Computed values

When the reaction AlH(acac)* → AlH* + acac* on Al/Ir-terminated IrAl(110) (acac: acetylacetonate) is calculated with rev-vdW-DF2 (remark: this method puts whole depositions too far uphill; a bond is so stretched that an adsorbate may be little more than its pieces), the reaction energy (each species adsorbed separately) is 1.48 eV.

We ran rev-vdW-DF2 on the reaction Ir(acac)* + H* → Ir* + Hacac* on Si-terminated IrSi(011) (axes b < a < c) (Hacac: acetylacetone (enol), acac: acetylacetonate) (remark: this method puts whole depositions too far uphill) and found that its reaction energy (each species adsorbed separately) is 0.56 eV.

When the surface reaction between AlH₃* and RhCl₃* giving AlH₃Cl* and RhCl₂* on rhodium (111) is calculated with r2SCAN+rVV10//rev-vdW-DF2 (remark: this method puts whole depositions too far uphill; the slab's lower magnetic state isn't used), the reaction energy (each species adsorbed separately) is -1.04 eV.

When the reaction Ni(iPr-amd)2* → Ni(CH3CH(CH3)NC(CH3)NC(CH3)CH3)(iPr-amd)* + H* on Al/Ni-terminated NiAl(110) (iPr-amd: N,N'-diisopropylacetamidinate) is calculated with RPBE//rev-vdW-DF2 (remark: this method puts whole depositions too far uphill), the reaction energy (each species adsorbed separately) is 0.10 eV.

When TaH<sub>2</sub>* dissociation to TaH* + H* over ε-TaN(10-11) with N termination is calculated with RPBE//rev-vdW-DF2 (remark: this method puts whole depositions too far uphill), the reaction energy (each species adsorbed separately) is 0.08 eV.

When the conversion of PtCl* + H* to Pt* + HCl* on the Si termination of PtSi(011) (cell axes b < a < c) is calculated with RPBE//rev-vdW-DF2 (remark: this method puts whole depositions too far uphill), the reaction energy (each species adsorbed separately) is 1.90 eV.

When the etch step *ZrF5 + HCl(g) → *ZrF5-Cl + H (on 1 O) (HCl splitting its H-Cl bond) on fluorinated monoclinic ZrO2(-111), with 18.0 F per nm² (1.33 nm² cell) is calculated with HSE06-D3(BJ)//r2SCAN+rVV10 (remark: not checked against measurements; a surface atom is also pulled from its site; other bonds change too; the product isn't quite the equation's; the surface is metastable, as it has a lower form), the reaction energy (from the separated reactants to the product) is 0.85 eV.

We ran ωB97M-V//r2SCAN+rVV10 on the reaction [C2H3O2]* + Ru(tmm)(CO)3 → [C2H3O2]Ru(tmm)(CO)2* + CO (Ru(tmm)(CO)3 = tricarbonyl(trimethylenemethane)ruthenium) at a full inhibitor layer of acetic acid (bound by AcOH + OH* → C2H3O2* + H2O; 3.9 per nm²) on amorphous Ta2O5 with 4.7 OH per nm² (1.27 nm² cell) (remark: not checked against measurements; one patch of a glass that a learned potential made; the slab has a lower form) and found that its reaction energy (from the separated reactants to the adsorbed products) is 0.16 eV and its reaction energy (from the separated reactants to the separated products) is 0.51 eV.

When splitting of CCHCO* into co-products CHC* and CO* on the (0001) face of cobalt is calculated with r2SCAN+rVV10//rev-vdW-DF2 (remark: not checked against measurements), the reaction energy (each species adsorbed separately) is -0.88 eV.

When the reaction Ru(EtCp)(dmpd)* → Ru(EtCp)* + dmpd* on Ru(10-11) (dmpd: 2,4-dimethylpentadienyl) is calculated with r2SCAN+rVV10//rev-vdW-DF2 (remark: this method puts whole depositions too far uphill), the reaction energy (each species adsorbed separately) is -3.63 eV.

When the reaction Si-CH3 + HF → Si-F + CH4 of one molecule with one Si-CH3 bond in porous organosilicate glass (SiCOH) with two methyl groups to three Si (modelled as Si27C18O45H54) (mean over 3 typical bonds) is calculated with r2SCAN+rVV10 (remark: this method missed its lab check on reaction energies; the glass is a bond-switching model), the reaction energy (from the free gas and the empty glass, with the by-product removed to the gas, negative if favourable) is -1.55 eV.

We ran RPBE//rev-vdW-DF2 on cyclo[CCCH<sub>2</sub>CH<sub>2</sub>CCCH<sub>2</sub>CH](ads) → CCH<sub>2</sub>CH<sub>2</sub>CCCH<sub>2</sub>CHC(ads) on Ir(111) (remark: not checked against measurements) and found that its reaction energy (each species adsorbed separately) is -0.93 eV.

When the reaction CCHCHCC* → CHCHCC* + C* on Al/Rh-terminated RhAl(110) is calculated with RPBE//rev-vdW-DF2 (remark: not checked against measurements), the reaction energy (each species adsorbed separately) is 1.51 eV.

When the reaction H* + H* → H2(g) (recombinative desorption) at two neighbouring atoms of a step's edge (C-H and C-H) on step-and-terrace 4H-SiC(0001) surface, H-covered, with a step height of one bilayer (2.62 nm² supercell) is calculated with HSE06-D3(BJ)//r2SCAN+rVV10 (remark: not checked against measurements), the reaction energy (to the separated products) is 4.44 eV.

We ran rev-vdW-DF2//r2SCAN+rVV10 on the reaction C3H7Cl2Si* → C3H7* + Cl2Si* at a full inhibitor layer of trichloro(propyl)silane (bound by Si(nPr)Cl3 → SiC3H7Cl2* + Cl*; 2.0 per nm²) on bare copper(111) (surface cell area 1.48 nm²) (remark: r2SCAN+rVV10 missed its lab check on layers' densities and losses; the products may lie far above their lowest places) and found that its reaction energy (to the adsorbed products) is 1.47 eV.

When the reaction O-H* + ZrCl4 → O-ZrCl3* + HCl (first ligand exchange) on β-Ga<sub>2</sub>O<sub>3</sub>(010), hydroxylated, terminal OH 5.8 nm⁻², bridging OH 5.8 nm⁻² (1.37 nm² supercell) is calculated with ωB97M-V//r2SCAN+rVV10 (remark: not checked against measurements; other bonds change too), the reaction energy (from the separated reactants to the separated products) is -1.61 eV, the reaction energy (from the separated reactants to the adsorbed products, before desorption) is -2.02 eV and the desorption energy of the gaseous product is 0.41 eV.

When the reaction O-H* + MoCl5 → O-MoCl4* + HCl at a full inhibitor layer of (dimethylamino)trimethylsilane (bound by SiMe3(NMe2) + H* → SiC3H9* + C2H7N; 2.8 per nm²) on OH-terminated amorphous SiO<sub>2</sub> (4.1 OH nm⁻²) (surface cell area 1.45 nm²) is calculated with HSE06-D3(BJ)//r2SCAN+rVV10 (remark: not checked against measurements; one patch of a glass that a learned potential made; the separated products may be too high; the slab has a lower form), the reaction energy (from the separated reactants to the separated products) is 0.48 eV.

When the reaction CCN* → CN* + C* on Al-terminated γ-TiAl(110) is calculated with rev-vdW-DF2 (remark: not checked against measurements), the reaction energy (each species adsorbed separately) is 0.19 eV.

We ran RPBE//r2SCAN+rVV10 on the reaction BuSH → SH* + C4H9* (BuSH = butanethiol) on bare TiN(100) (1.16 nm² cell) (remark: not checked against measurements) and found that its reaction energy (from the separated reactants to the adsorbed products) is -0.08 eV.

We ran RPBE//r2SCAN+rVV10 on the reaction H* + H* → H2(g) (recombinative desorption) at neighbouring atoms of two dimers in one row (Ge-H and Ge-H) on otherwise clean Ge(001)-2×1, strained by −3.0% in its plane (2.41 nm² cell) (remark: not checked against measurements; a state with two lone dangling bonds may have a lower, spin-polarized form) and found that its reaction energy (to the separated products) is 0.12 eV and its reaction energy (to the adsorbed products, before desorption) is 0.36 eV.

When the surface step MoOCl<sub>4</sub>* + Al* → MoOCl<sub>3</sub>* + AlCl* on the (321) face of molybdenum is calculated with r2SCAN+rVV10//rev-vdW-DF2 (remark: this method puts whole depositions too far uphill), the reaction energy (each species adsorbed separately) is -1.29 eV.

When CH<sub>2</sub>N(ads) → CH<sub>2</sub>(ads) + N(ads) on Si-terminated C54-phase TiSi<sub>2</sub>(111) is calculated with optB88-vdW//rev-vdW-DF2 (remark: not checked against measurements), the reaction energy (each species adsorbed separately) is -0.71 eV.

When the elementary step Si<sub>2</sub>Cl<sub>6</sub>* → SiCl<sub>2</sub>SiCl<sub>3</sub>* + Cl* at the Ni/Si-terminated (111) surface of NiSi is calculated with r2SCAN+rVV10//rev-vdW-DF2 (remark: not checked against measurements), the reaction energy (each species adsorbed separately) is -1.75 eV.

When the reaction Zr(Cp)* → Zr(cyclo[CCHCHCHCH])* + H* on Si-terminated ZrSi2(021) (axes c < a < b) is calculated with optB88-vdW//rev-vdW-DF2 (remark: this method puts whole depositions too far uphill), the reaction energy (each species adsorbed separately) is 0.43 eV.

When dissociation of adsorbed Si<sub>2</sub>H<sub>6</sub> into 2 adsorbed SiH<sub>3</sub> on the Si-terminated NiSi<sub>2</sub>(111) surface is calculated with rev-vdW-DF2 (remark: not checked against measurements), the reaction energy (each species adsorbed separately) is -1.05 eV.

When the reaction Al(CH3CH(CH2)CH3)2F* → Al(CH3CH(CH2)CH3)F* + CH3CH(CH2)CH3* on Al-terminated Al3Ti(110) is calculated with RPBE//rev-vdW-DF2 (remark: this method puts whole depositions too far uphill), the reaction energy (each species adsorbed separately) is -0.35 eV.

When the NbI<sub>5</sub> + SiH<sub>3</sub> → NbI<sub>4</sub> + SiH<sub>3</sub>I reaction with all species adsorbed on Si-terminated NbSi<sub>2</sub>(10-12) is calculated with r2SCAN+rVV10//rev-vdW-DF2 (remark: this method puts whole depositions too far uphill; the surface itself rearranges), the reaction energy (each species adsorbed separately) is -0.31 eV.

We ran RPBE//rev-vdW-DF2 on the elementary step SiHF<sub>3</sub>* → SiF<sub>3</sub>* + H* on Si-terminated MoSi<sub>2</sub>(10-11) (hexagonal phase) (remark: not checked against measurements) and found that its reaction energy (each species adsorbed separately) is -0.33 eV.

We ran ωB97M-V//r2SCAN+rVV10 on the reaction N-H* + Hf(NO3)4 → N-Hf(NO3)3* + HNO3 on AlN(0001) with 75% of the surface Al atoms bearing NH<sub>2</sub> and 25% bearing NH<sub>3</sub> (surface cell area 1.00 nm²) (remark: not checked against measurements; the polar slab has an unscreened field) and found that its reaction energy (from the separated reactants to the separated products) is -0.46 eV.

We ran optB88-vdW//rev-vdW-DF2 on CH₂CNC(a) → CH₂C(a) + CN(a), CoSi(100), Co/Si termination (remark: not checked against measurements) and found that its reaction energy (each species adsorbed separately) is 0.41 eV.

When the reaction RuH(PF3)* → Ru(PF3)* + H* on Al-terminated RuAl(100) is calculated with rev-vdW-DF2 (remark: this method puts whole depositions too far uphill), the reaction energy (each species adsorbed separately) is 0.44 eV.

When the elementary step cyclo[CH(SiI)CHCHCHCH]_ads → Cp_ads + SiI_ads at the silicon-terminated TaSi<sub>2</sub>(10-12) surface is calculated with optB88-vdW//rev-vdW-DF2 (remark: not checked against measurements), the reaction energy (each species adsorbed separately) is -0.04 eV.